DFT-PBEsol run on A15 Nb₃Al finished: spin magnetic moment of Nb = 0.00 μ_B
revTPSS run on C14 Laves phase NbFe₂ (P6₃/mmc, #194) finished: spin magnetic moment of Nb = 0.13 μ_B, spin magnetic moment of Fe = 1.68 μ_B